Formula  System  Theory  Remark  log10 of the rate constant from the adsorbed state in s⁻¹ at 250 °C
clean (111) facet of Pt  reaction Ru(tmm)(CO)3 → C7H5O3Ru* + H* (by C-H scission; Ru(tmm)(CO)3 = tricarbonyl(trimethylenemethane)ruthenium) at a full inhibitor layer of (dimethylamino)trimethylsilane (bound by SiMe3(NMe2) → SiC5H14N* + ½ H2; 1.8 per nm²), 1.67 nm² slab cell, gas phase at 10 Pa  transition-state theory on rev-vdW-DF2//r2SCAN+rVV10  not checked against measurements; the inhibitors move aside, over an unknown barrier; with estimated vibrations  -3.4
clean (110) facet of W  reaction [CH2O]* + Ru(EtCp)2 → EtCp* + [CH2O]Ru(EtCp)* (Ru(EtCp)2 = bis(ethylcyclopentadienyl)ruthenium) at a full inhibitor layer of trimethoxy(propyl)silane (bound by Si(nPr)(OMe)3 → SiC5H13O2* + CH2O* + ½ H2; 2.0 per nm²), 1.48 nm² slab cell, gas phase at 10 Pa  transition-state theory on rev-vdW-DF2//r2SCAN+rVV10  not checked against measurements; from a constrained structure, not a true saddle; with estimated vibrations  -39.4
bare Ru(0001)  reaction [C2H3O2]* + Ru(EtCp)(NC4H4) → EtCp* + [C2H3O2]Ru(NC4H4)* (Ru(EtCp)(NC4H4) = (ethylcyclopentadienyl)(pyrrolyl)ruthenium) at a full inhibitor layer of acetic acid (bound by AcOH → C2H3O2* + ½ H2; 7.6 per nm²), less one molecule per cell,, 1.57 nm² cell, gas at 10 Pa  transition-state theory on optB88-vdW//r2SCAN+rVV10  not checked against measurements; from a constrained structure, not a true saddle; with estimated vibrations  -34.7
amorphous Si3N4 surface with 4.3 NH2 nm⁻² and 4.3 NH nm⁻²  reaction N-H* + WOCl4 → N-WCl4(OH)*, 1.16 nm² slab cell, gas phase at 10 Pa  transition-state theory on rev-vdW-DF2//r2SCAN+rVV10  this method missed its lab check on sticking probabilities; includes a surface proton's move; its edge-sharing tetrahedra may be unusually reactive; one patch of a glass that a learned potential made; other bonds change too; the slab has a lower form  0.9
amorphous SiO2 with 4.1 OH per nm²  reaction [C2H3O2]* + HfCp2Cl2 → Cl* + [C2H3O2]Hf(C5H5)2Cl (HfCp2Cl2 = dichlorobis(cyclopentadienyl)hafnium) at a full inhibitor layer of acetic acid (bound by AcOH + OH* → C2H3O2* + H2O; 3.4 per nm²), less one molecule per cell,, 1.45 nm² cell, gas at 10 Pa  transition-state theory on rev-vdW-DF2//r2SCAN+rVV10  not checked against measurements; one patch of a glass that a learned potential made; the slab has a lower form; with estimated vibrations  -10.5
amorphous TiO2 surface with an OH density of 4.1 nm⁻²  reaction [C2H3O2]* + Ru(tmm)(CO)3 → [C2H3O2]Ru(tmm)(CO)2* + CO (Ru(tmm)(CO)3 = tricarbonyl(trimethylenemethane)ruthenium) at a full inhibitor layer of acetic acid (bound by AcOH + OH* → C2H3O2* + H2O; 4.1 per nm²), less one molecule per cell,, 1.46 nm² slab cell, gas phase at 10 Pa  transition-state theory on optB88-vdW//r2SCAN+rVV10  not checked against measurements; an unconfirmed saddle; one patch of a glass that a learned potential made; with estimated vibrations  -6.1
amorphous Al2O3 surface with an OH density of 7.2 nm⁻²  reaction Ru(tmm)(CO)3 → Ru(tmm)(CO)2* + CO (Ru(tmm)(CO)3 = tricarbonyl(trimethylenemethane)ruthenium) at a full inhibitor layer of acetylacetone (enol) (bound by Hacac + OH* → C5H7O2* + H2O; 3.6 per nm²), less one molecule per cell,, 1.11 nm² slab cell, gas phase at 10 Pa  transition-state theory on optB88-vdW//r2SCAN+rVV10  not checked against measurements; an unconfirmed saddle; one patch of a glass that a learned potential made; the slab has a lower form; with estimated vibrations  -6.4
amorphous HfO2 surface with an OH density of 6.7 nm⁻²  reaction [C11H19O2]* + Hf(NMe2)4 → NMe2* + [C11H19O2]Hf(NMe2)3* (Hf(NMe2)4 = tetrakis(dimethylamido)hafnium) at a full inhibitor layer of 2,2,6,6-tetramethyl-3,5-heptanedione (enol) (bound by Hthd + OH* → C11H19O2* + H2O; 1.7 per nm²), less one molecule per cell,, 1.19 nm² slab cell, gas phase at 10 Pa  transition-state theory on ωB97M-V//r2SCAN+rVV10  not checked against measurements; from a constrained structure, not a true saddle; one patch of a glass that a learned potential made; the constraint may raise the top; the top lies beyond the product, and no barrier on the way was located; with estimated vibrations  -7.2
TiN (100), bare  reaction Ru(EtCp)(dmpd) → Ru(EtCp)* + dmpd* (Ru(EtCp)(dmpd) = (2,4-dimethylpentadienyl)(ethylcyclopentadienyl)ruthenium) at a full inhibitor layer of butylphosphonic acid (bound by BuPO3H2 → PC4H10O3* + ½ H2; 5.6 per nm²), less one molecule per cell,, 1.78 nm² slab cell, gas phase at 10 Pa  transition-state theory on rev-vdW-DF2//r2SCAN+rVV10  not checked against measurements; a surface atom is drawn up, over an unknown barrier; from a constrained structure, not a true saddle; its electronic state is in doubt; with estimated vibrations  -66.1
bare Mo(110)  reaction [C4H9S]* + GaCl3 → Cl* + [C4H9S]GaCl2* at a full inhibitor layer of butanethiol (bound by BuSH → C4H9S* + ½ H2; 5.9 per nm²), less one molecule per cell,, 1.54 nm² cell, gas at 10 Pa  transition-state theory on rev-vdW-DF2//r2SCAN+rVV10  not checked against measurements; from a constrained structure, not a true saddle; the top may be a constrained point on the way into the layer; with estimated vibrations  6.5
bare Si0.5Ge0.5(100) in the p(2×2) buckled-dimer reconstruction  reaction Ge2H6 → GeH2* + H* + GeH3* (in which further bonds part too), 1.22 nm² slab cell, gas phase at 10 Pa  transition-state theory on optB88-vdW//r2SCAN+rVV10  r2SCAN+rVV10 missed its lab check on sticking probabilities; a lower path may exist; one random arrangement of the alloy; with estimated vibrations  5.1
bare TiSi2 (C54) (001)  reaction AcOH → C2H3O2* + H* (by C-H scission; AcOH = acetic acid), 1.57 nm² slab cell, gas phase at 10 Pa  transition-state theory on optB88-vdW//r2SCAN+rVV10  r2SCAN+rVV10 missed its lab check on sticking probabilities; includes a rearrangement of the surface; the slab has a lower form; with estimated vibrations  -1.6
Cu2O(100) with bridging OH at an areal density of 5.6/nm², standing in for copper's native oxide  reaction Hf(MeCp)2Me(OMe) → Hf(MeCp)2(OMe)* + Me* (Hf(MeCp)2Me(OMe) = methoxo(methyl)bis(methylcyclopentadienyl)hafnium), 1.43 nm² slab cell, gas phase at 10 Pa  transition-state theory on rev-vdW-DF2//r2SCAN+rVV10  this method missed its lab check on sticking probabilities; with estimated vibrations  -0.2
bare Cu(111)  reaction Ru(EtCp)2 → Ru(EtCp)* + EtCp* (Ru(EtCp)2 = bis(ethylcyclopentadienyl)ruthenium) at a full inhibitor layer of iodoethane (bound by EtI → C2H5* + I*; 2.7 per nm²), 1.48 nm² cell, gas at 10 Pa  transition-state theory on rev-vdW-DF2//r2SCAN+rVV10  not checked against measurements; a surface atom is drawn up, over an unknown barrier; from a constrained structure, not a true saddle; with estimated vibrations  -15.6
OH-terminated disordered RuO2 layer on Ru(0001) at 3.8 OH/nm², modelling native ruthenium oxide  reaction BuPO3H2 → O2P(OH)Bu* + H* (by O-H scission; BuPO3H2 = butylphosphonic acid), 1.57 nm² slab cell, gas phase at 10 Pa  transition-state theory on rev-vdW-DF2//r2SCAN+rVV10  this method missed its lab check on sticking probabilities; a lower path may exist; a lower, reacted state exists; a structure isn't fully relaxed; its electronic state is in doubt; one patch of a glass that a learned potential made  11.2
wurtzite CoO(0001) with 5.7 bridging OH per nm² (a model of cobalt's native oxide)  reaction [C4H9S]* + Ru(EtCp)2 → EtCp* + [C4H9S]Ru(EtCp) (Ru(EtCp)2 = bis(ethylcyclopentadienyl)ruthenium) at a full inhibitor layer of butanethiol (bound by BuSH + OH* → C4H9S* + H2O; 5.7 per nm²), 1.40 nm² cell, gas at 10 Pa  transition-state theory on rev-vdW-DF2//r2SCAN+rVV10  not checked against measurements; a structure isn't fully relaxed; from a constrained structure, not a true saddle; this method nearly closes the oxide's gap; with estimated vibrations  -81.0